the gas-phase reaction CH3C(CH3)NCHCH2 → CH3C(CH3)N + CH2CH / r2SCAN-D4//PBE0-D3(BJ) (remark: not checked against measurements) / reaction enthalpy at 298 K 342.0 kJ/mol
gas-phase abstraction Co(tmeda)Cl2 + Cl → Co(CH3N(CH2)CH2CH2N(CH3)CH3)Cl2 + HCl, tmeda: tetramethylethylenediamine / PW6B95-D3(BJ)//ωB97X-D3(BJ) (remark: the same calculation in ωB97M-V missed its lab check on transition metals' reaction enthalpies; spin-contaminated) / reaction enthalpy at 298 K -79.8 kJ/mol
gas-phase addition Mo((CH3)3CN)2Cl2 + N2H4 → Mo((CH3)3CNH)((CH3)3CN)(NH2NH)Cl2 / r2SCAN-D4//ωB97X-D3(BJ) (remark: not checked against measurements) / reaction enthalpy at 298 K -68.3 kJ/mol
gas-phase reaction of PtCl2(CO)2 with SiHCl3 giving the oxidative-addition product PtH(SiCl3)Cl2(CO)2 / ωB97M-V//ωB97X-D3(BJ) (remark: this method missed its lab check on transition metals' reaction enthalpies) / reaction enthalpy at 298 K 27.4 kJ/mol / Gibbs energy of reaction at 100 °C and 1 bar 89.7 kJ/mol / Gibbs energy of reaction at 200 °C and 1 bar 107.5 kJ/mol / Gibbs energy of reaction at 300 °C and 1 bar 125.1 kJ/mol / Gibbs energy of reaction at 400 °C and 1 bar 142.8 kJ/mol
the gas-phase abstraction Si(CH3)4 + H → Si(CH2)(CH3)3 + H2 / PBE0-D3(BJ)//ωB97X-D3(BJ) / reaction enthalpy at 298 K -3.6 kJ/mol
protolytic elimination of HCl from Zr(NH2)Cl3 + NH3 to form Zr(NH2)2Cl2 in the gas phase / CCSD(T)//ωB97X-D3(BJ) (remark: the same calculation in ωB97M-V missed its lab check on transition metals' reaction enthalpies) / reaction enthalpy at 298 K 83.0 kJ/mol
protolytic elimination of HF from TaF5 + CH3SH to form Ta(CH3S)F4 in the gas phase / PBE0-D3(BJ)//ωB97X-D3(BJ) (remark: the same calculation in ωB97M-V missed its lab check on transition metals' reaction enthalpies) / reaction enthalpy at 298 K 56.0 kJ/mol
gas-phase formation of Ni(CH3)2 and Al(CH3)2Cl from Ni(CH3)Cl and Al(CH3)3 via ligand exchange / r2SCAN-D4//ωB97X-D3(BJ) (remark: not checked against measurements; a ground state's spin is unsure) / reaction enthalpy at 298 K -8.4 kJ/mol
gas-phase formation of SiH3OCH3 and AlH2(CH3O) from SiH2(OCH3)2 and AlH3 via ligand exchange / ωB97M-V//ωB97X-D3(BJ) (remark: not checked against measurements) / reaction enthalpy at 298 K -23.1 kJ/mol / Gibbs energy of reaction at 100 °C and 1 bar -32.9 kJ/mol / Gibbs energy of reaction at 200 °C and 1 bar -36.1 kJ/mol / Gibbs energy of reaction at 300 °C and 1 bar -39.5 kJ/mol / Gibbs energy of reaction at 400 °C and 1 bar -42.9 kJ/mol
protolytic elimination of CH4 from SiH(CH3)3 + H2 to form SiH2(CH3)2 in the gas phase / PBE0-D3(BJ)//ωB97X-D3(BJ) / reaction enthalpy at 298 K -13.0 kJ/mol
gas-phase protolysis Ni(CH2CHCH2)Cp + CH3CH2OH → Ni(CH3CH2O)Cp + CH3CHCH2 / ωB97M-V//ωB97X-D3(BJ) (remark: this method missed its lab check on transition metals' reaction enthalpies) / reaction enthalpy at 298 K 9.6 kJ/mol / Gibbs energy of reaction at 100 °C and 1 bar -5.9 kJ/mol / Gibbs energy of reaction at 200 °C and 1 bar -9.3 kJ/mol / Gibbs energy of reaction at 300 °C and 1 bar -12.5 kJ/mol / Gibbs energy of reaction at 400 °C and 1 bar -15.5 kJ/mol
protolytic elimination of HCl from SiCl4 + CH3CH2OH to form SiCl3OCH2CH3 in the gas phase / PBE0-D3(BJ)//ωB97X-D3(BJ) / reaction enthalpy at 298 K -26.1 kJ/mol
the gas-phase ligand exchange MoOF4 + TiCl4 → MoOClF3 + TiCl3F / ωB97M-V//ωB97X-D3(BJ) (remark: not checked against measurements) / reaction enthalpy at 298 K -5.5 kJ/mol / Gibbs energy of reaction at 100 °C and 1 bar -14.3 kJ/mol / Gibbs energy of reaction at 200 °C and 1 bar -16.8 kJ/mol / Gibbs energy of reaction at 300 °C and 1 bar -19.3 kJ/mol / Gibbs energy of reaction at 400 °C and 1 bar -21.8 kJ/mol
gas-phase oxidative addition Rh(EtCp) + CH4 → RhH(EtCp)(CH3) / ωB97M-V//ωB97X-D3(BJ) (remark: this method missed its lab check on transition metals' reaction enthalpies) / reaction enthalpy at 298 K -52.8 kJ/mol / Gibbs energy of reaction at 100 °C and 1 bar 6.0 kJ/mol / Gibbs energy of reaction at 200 °C and 1 bar 21.7 kJ/mol / Gibbs energy of reaction at 300 °C and 1 bar 37.1 kJ/mol / Gibbs energy of reaction at 400 °C and 1 bar 52.3 kJ/mol
gas-phase formation of GeH2(CH2CH3)2 and ZnH(C2H5) from GeH3CH2CH3 and Zn(C2H5)2 via ligand exchange / PW6B95-D3(BJ)//ωB97X-D3(BJ) (remark: not checked against measurements) / reaction enthalpy at 298 K -11.8 kJ/mol
protolytic elimination of HCl from WO(CH3O)Cl3 + CH3OH to form WO(CH3O)2Cl2 in the gas phase / PBE0-D3(BJ)//ωB97X-D3(BJ) (remark: the same calculation in ωB97M-V missed its lab check on transition metals' reaction enthalpies) / reaction enthalpy at 298 K -23.7 kJ/mol
gas-phase formation of WH4Cl and BH2Cl from WH3Cl2 and BH3 via ligand exchange / r2SCAN-D4//ωB97X-D3(BJ) (remark: not checked against measurements; strong spin-orbit coupling is left out) / reaction enthalpy at 298 K 53.3 kJ/mol
gas-phase reaction Ru(C2H5)Cp(CO)2 + SiCl(OSiH3)3 → Ru(C2H5)Cl(CO)2 + Si(OSiH3)3(cyclo[CHCHCHCHCH]), second reactant: a molecular model of a chloride; surface modeled: silica / PW6B95-D3(BJ)//ωB97X-D3(BJ) (remark: not checked against measurements) / reaction enthalpy at 298 K 163.1 kJ/mol
gas-phase formation of In(CH3)F2 and In(CH3)2F from InF3 and In(CH3)3 via ligand exchange / CCSD(T)//ωB97X-D3(BJ) (remark: not checked against measurements) / reaction enthalpy at 298 K -83.2 kJ/mol
the gas-phase protolysis SiH(N(CH3)2)3 + HCOOH → SiH(N(CH3)2)2(OCHO) + HN(CH3)2 / PBE0-D3(BJ)//ωB97X-D3(BJ) / reaction enthalpy at 298 K -36.9 kJ/mol
the gas-phase protolysis Sn(CH3)2(NH2)2 + NH3 → Sn(CH3)(NH2)3 + CH4 / CCSD(T)//ωB97X-D3(BJ) / reaction enthalpy at 298 K -24.1 kJ/mol
gas-phase formation of VH(O)Cl2 and SiHCl3 from VOCl3 and SiH2Cl2 via ligand exchange / r2SCAN-D4//ωB97X-D3(BJ) (remark: not checked against measurements) / reaction enthalpy at 298 K 54.4 kJ/mol
gas-phase reaction HfCp2Cl2 + cyclo[OSiH2OSiH2] → Hf(OSiH2OSiH2(cyclo[CHCHCHCHCH]))CpCl2, second reactant: a molecular model of a siloxane ring of two Si; surface modeled: silica / PBE0-D3(BJ)//ωB97X-D3(BJ) (remark: not checked against measurements) / reaction enthalpy at 298 K -75.6 kJ/mol
the gas-phase protolysis TaCp(CO)4 + HCOOH → Ta(HCOO)(CO)4 + CpH / PW6B95-D3(BJ)//ωB97X-D3(BJ) (remark: the same calculation in ωB97M-V missed its lab check on transition metals' reaction enthalpies) / reaction enthalpy at 298 K 90.5 kJ/mol